According to HSE06 on r2SCAN geometries, an O atom (bonded to 1 In and 2 Ga; 3.37 Å from the defect) at an O vacancy holding one H (charge -1; as H on metal; the missing O was bonded to 3 In and 1 Zn; nearest metals Zn at 1.6 Å, In at 1.9 Å, In at 2.4 Å, In at 2.4 Å and Ga at 3.5 Å) in InGaZnO4 in the amorphous phase (remark: such values missed their lab check; a learned potential made the glass; metals trap two of the electrons, and in HSE06 such forms are almost never as stable as charge +1) has a ¹⁷O C_Q of 5.62 MHz.